Computed values

| Crystal | Symmetry | Functional | Result |
|---|---|---|---|
| YThSi2 | Pmma, No. 51 | r2SCAN | calculated density 6.74 g/cm3; formation energy with respect to competing phases 37 meV/atom; E_coh 5.62 eV/atom; electronic DOS g(EF) 0.53 per eV per atom |
| Na3SbO | C2/m, No. 12 | r2SCAN+rVV10 | magnetic moment 0.00 μB per atom |